Calculated properties

Task: estimate the harmonic transition-state theory on RPBE//rev-vdW-DF2 result for the surface reaction cyclo[C(C(C)(CH3))CHCHC(CH2)CHCH](a) → cyclo[C(C(C)(CH2))CHCHC(CH2)CHCH](a) + H(a) on the Ru(0001) facet.
Answer: log₁₀ of the forward rate constant kf (s⁻¹) at 200 °C 4.0, log₁₀ of the forward rate constant kf (s⁻¹) at 300 °C 5.5, log₁₀ of the forward rate constant kf (s⁻¹) at 400 °C 6.6 and log10 of the backward rate constant in site⁻¹ s⁻¹ at 300 °C and unit coverages 7.2

Q: What does r²SCAN give for oxygen interstitial defect in a-In-Ga-O, In/Ga = 1/5 (Fermi energy at EC, chemical potential set by ½O2) (remark: a learned potential made the glass; not checked against measurements, and a related check on crystals missed)?
A: The formation energy spread (1σ) over sites at charge 0 is 0.15 eV and the formation energy spread (1σ) over sites at charge -2 is 0.40 eV.

Q: What does r²SCAN give for cubic GaSb in F-43m?
A: The Bader charge of Ga (on the site beside 4 Sb) is 0.36 e and the Bader charge of Sb (on the site beside 4 Ga) is -0.36 e.

Q: What does LAK on r²SCAN geometries give for an O vacancy (charge +1; the missing O was bonded to 3 Ga; nearest metals Ga at 1.7 Å, Ga at 2.7 Å, Ga at 3.2 Å, Zn at 3.3 Å and Zn at 3.4 Å) in amorphous 1:2:1 indium-gallium-zinc oxide (remark: not checked against measurements; a learned potential made the glass; this form is never the stable one in HSE06)?
A: The overall ESR hyperfine broadening from In, Ga and H nuclei (standard deviation σ) is 156.7 mT, the second-moment width √M2 of the full In, Ga and H ESR hyperfine envelope omitting the nucleus with the largest share of M2 is 8.2 mT and the participation ratio P of the spin distribution (~170-atom cell, whole cell = 1) is 0.021.